{"compound": "post-reactive complex in the gas-phase reaction of RhCl3 with HBr to give RhBrCl2 and HCl", "system": "spin multiplicity 1", "method": "ωB97X-D3(BJ)", "Rh-Cl bond length (bond that breaks during the reaction) [Å]": 2.49, "Mayer bond order of the reaction's scissile Rh–Cl bond": 0.43, "H-Br bond length (bond that breaks during the reaction) [Å]": 3.77, "Mayer bond order of the reaction's scissile H–Br bond": 0.00, "Rh-Br internuclear distance for the bond formed in going from reactants to products [Å]": 2.32, "Mayer bond order of the Rh–Br bond formed in the reaction": 1.09}